Computed values

r²SCAN + spin-orbit coupling gives montroydite (HgO) (space group Pnma) a undoped Seebeck coefficient (900 K) of -162 μV/K.
r²SCAN + spin-orbit coupling predicts that electron carriers in W₂CuNdO₈ (space group P1̄) has a Seebeck coefficient at 300 K (doping 1e+18 per cm³) of -614 μV/K, a Seebeck coefficient at 300 K (doping 1e+19 per cm³) of -416 μV/K, a Seebeck coefficient at 300 K (doping 1e+20 per cm³) of -222 μV/K and a Seebeck coefficient at 300 K (doping 1e+21 per cm³) of -67 μV/K.
r2SCAN predicts that Y₂(CO₃)₃ (diyttrium tricarbonate) (space group I2₁3) has a largest shear thickness coupling k2 of 0.9 %, a largest clamped film e31f of 0.17 C/m² and a largest harvesting figure of 0.42 GPa.
r²SCAN + spin-orbit coupling gives p-type transport in Bi₂(CO₃)₃ (dibismuth tricarbonate) (space group I2₁3) a Seebeck coefficient at 300 K (doping 1e+18 per cm³) of 633 μV/K, a Seebeck coefficient at 300 K (doping 1e+19 per cm³) of 437 μV/K, a Seebeck coefficient at 300 K (doping 1e+20 per cm³) of 254 μV/K and a Seebeck coefficient at 300 K (doping 1e+21 per cm³) of 106 μV/K.